Computed values

At the hybrid DFT (HSE06) level, an O atom (bonded to 1 P at 1.63 Å and 1 Si at 1.65 Å with an angle of 153°; bonded to the added P; at the Si/SiO2 interface at the channel's lower face) at a Si dangling bond (backed by two Si and one O) with P in place of the Si (charge 0; 0.4 Å into the Si from the Si/SiO2 interface at the channel's lower face) in a stack of HfO₂/SiO₂/Si(001) (remark: one small model of the interface) shows an IAO atomic charge of oxygen in the electronic ground state of -0.86 e.
At the hybrid DFT (HSE06) level, an O atom (bonded to 3 Hf at 2.05 to 2.11 Å; 2.5 Å from the defect's centre; 2.1 Å into the amorphous HfO2 from the interface) at an O vacancy with added H (charge -1; 1.6 Å into the amorphous HfO2 from the interface) in a stack of bilayer of a-HfO₂ on top of a-SiO₂ (remark: one small model of the interface; includes a wider rearrangement of the stack; atoms move off their sites) shows an IAO atomic charge of oxygen in the electronic ground state of -0.77 e.
At the HSE06 on HSE06+D3(BJ) geometries level, an O atom (bonded to 2 Hf at 1.93 to 1.96 Å with an angle of 139°; 3.7 Å from the defect's centre; 6.6 Å into the amorphous HfO2 from the other interface) at an O vacancy (charge 0; 6.2 Å into the amorphous HfO2 from the interface) in a stack of monolayer WS₂ capped with amorphous HfO₂ (remark: one small model of the interface) shows an IAO atomic charge of oxygen in the electronic ground state of -0.73 e.